DFT results

crystal  symmetry  system  functional  remark  result
V_O in low-density a-InGaZnO₄ (5.53 g/cm³)  -  -  r²SCAN  a learned potential made the glass; not checked against measurements  standard deviation over sites of the lowest single-hop barrier (charge +2, the vacancy moves) 0.32 eV
m-hafnia  -  Taᵢ defect, total spin moment of 1 μB in the 0 charge state and 0 μB in the -1 charge state  r²SCAN  the host also self-traps holes; such energies were too low in their lab check  vertical emission energy if radiative (hole capture at charge -1) 3.64 eV
amorphous W80P20  -  melt-quenched  GGA-PBEsol  a learned potential made the glass  density of states at the Fermi level 0.65 states/(eV atom)
α-quartz silica  P3₂21, #154  F_O–C_Si pair, q = +1, point group C1  PBEsol at r2SCAN's lattice  -  mean distance from C to 3 O neighbours (for the defect's C) 1.285 Å; bond length F-Si (at the defect) 1.598 Å
reaction Ru(dmbd)(CO)2* → Ru(dmbd)(CO)* + CO* on Ru(10-11)  -  dmbd: 2,3-dimethylbutadiene  rev-vdW-DF2  -  Ru-C distance in the transition state (breaking bond) 2.33 Å; magnitude of the transition state's imaginary frequency (rigid slab) 60 cm-1; net Bader charge on the adsorbate in the transition state -0.67 e; zero-point correction to the forward barrier 0.00 eV
(2×1) Si(100) with Br on every dimer atom, one each  -  etch step Br2(g) → Br (held as an anion, near the surface but with no covalent bond to it) + Br (on its neighbour Si and the site's own Si), with the surface's Si-Si (the named bond) parted (the first reaction of Br2 near the Si-Si back bond of (*Si)2SiBr2; once the site has reacted with 1 Br2), periodic surface cell, 1.18 nm² in area  transition-state theory on rev-vdW-DF2//r2SCAN+rVV10  r2SCAN+rVV10 missed its lab check on barriers; another bond may react more easily; includes the strain of a crowded layer; one ligand starts as a bridge to another atom  log10 of the rate of crossing the barrier in s⁻¹ (from the gas at 1 Torr, per free site, 25 °C) -19.8; log10 of the rate of crossing the barrier in s⁻¹ (from the gas at 1 Torr, per free site, 250 °C) -10.5; log10 of the rate of crossing the barrier in s⁻¹ (from the gas at 1 Torr, per free site, 600 °C) -5.3; log10 of the rate constant of crossing the barrier in s⁻¹ (from the adsorbed state, 25 °C) -14.3; log10 of the rate constant of crossing the barrier in s⁻¹ (from the adsorbed state, 250 °C) -3.0; log10 of the rate constant of crossing the barrier in s⁻¹ (from the adsorbed state, 600 °C) 3.0